Task: estimate the DFT (r2SCAN) result for Mo (space group Im-3m) (in shear on (110) along [1-11], other stresses relaxed).
Answer: strain energy (at 18.8% shear strain) 194.5 meV/atom, strain energy (at 21% shear strain) 230.5 meV/atom and strain energy (at 24.5% shear strain) 284.5 meV/atom

Q: What does ωB97X-D3(BJ) give for the gas-phase reaction MoO2Br2 + Si(OOH)(OSiH3)3 → MoO(OOSi(OSiH3)3)(OH)Br2 (second reactant: a molecular model of a hydroperoxide; surface modeled: silica) (remark: the new group bends back onto the metal, which a surface may not allow)?
A: The H-O distance (broken bond, in the product) is 4.15 Å, the H-O Mayer bond order (broken bond, in the product) is 0.00, the Mo-O distance (new bond in the product) is 1.88 Å, the Mo-O Mayer bond order (new bond in the product) is 1.04, the H-O distance (new bond in the product) is 0.97 Å and the H-O Mayer bond order (new bond in the product) is 0.93.